Computed values

lithium calcium cadmium silicide (Li₄CaCdSi₂) (R3̄m, No. 166) was studied in GGA-PBE, where its mean atomic volume equals 17.3 Å^3/atom.
lithium copper chloride (LiCuCl₂) (R3m, No. 160) (pressurized to 1.5 GPa) was studied in GGA-PBE, where its mean atomic volume equals 19.5 Å^3/atom.
InAlPAs (Pmm2) (at 1.5 GPa) was studied in PBE+D3(BJ), where its mean atomic volume equals 23.5 Å^3/atom.
Within GGA-PBEsol, In₄CN₃ (Pm3̄m, No. 221) is found to have a mean atomic volume of 12.7 Å^3/atom.